Simulation summary

With r²SCAN, we obtain for SrTaGe3 in P6_3/mmc an electrons per atom (filled shells, Ta 5d) of 4.1, a band centre from the Fermi level (filled shells, Ta 5d) of -2.51 eV, an electrons per atom (filled shells, Ge 4s) of 1.4, a band centre from the Fermi level (filled shells, Ge 4s) of -8.79 eV, an electrons per atom (filled shells, Ge 4p) of 3.0 and a band centre from the Fermi level (filled shells, Ge 4p) of -2.91 eV.
Calculations on Ti3Pd2Zn2 in R-3m with r²SCAN yield an electrons per atom (filled shells, Ti 3d) of 3.0, a band centre from the Fermi level (filled shells, Ti 3d) of -1.59 eV, an electrons per atom (filled shells, Pd 4d) of 9.3, a band centre from the Fermi level (filled shells, Pd 4d) of -3.75 eV, an electrons per atom (filled shells, Zn 3d) of 9.9 and a band centre from the Fermi level (filled shells, Zn 3d) of -7.36 eV.
With r2SCAN+U, we obtain for Fe(SeO3)2 in P2_1/c an electrons per atom (filled shells, Fe 3d) of 5.6, a band centre from the valence band top (filled shells, Fe 3d) of -6.04 eV, an electrons per atom (filled shells, Se 4p) of 2.0, a band centre from the valence band top (filled shells, Se 4p) of -5.01 eV, an electrons per atom (filled shells, O 2p) of 4.9 and a band centre from the valence band top (filled shells, O 2p) of -3.05 eV.
With r²SCAN, we obtain for ScFe2B2C in I4/mmm an electrons per atom (filled shells, Sc 3d) of 1.7, a band centre from the Fermi level (filled shells, Sc 3d) of -3.06 eV, an electrons per atom (filled shells, Fe 3d) of 6.8, a band centre from the Fermi level (filled shells, Fe 3d) of -2.41 eV, an electrons per atom (filled shells, B 2p) of 2.7 and a band centre from the Fermi level (filled shells, B 2p) of -4.46 eV.